tetragonal Ni2 Si2 V1 [I4/mmm, #139] was studied in DFT-r2SCAN, where its average volume per atom equals 12.3 A^3/atom.
Within DFT-PBEsol, hexagonal Ge1 N2 Si1 Ta4 [P6̄m2, #187] is found to have an electrical resistivity at 300 K of 34.0 uOhm cm.
Within DFT (LDA), Zr4SeS [C2/m] is found to have a density of states within about 0.4 eV of the Fermi energy of 0.639 states/eV per atom.
Within DFT-PBEsol, orthorhombic Au1 Cu1 In1 Pd1 [F222, #22] is found to have a density of states within about 0.4 eV of the Fermi energy of 0.344 states/eV per atom and a maximum phonon frequency at Γ (simulation cell) of 197.3 cm-1.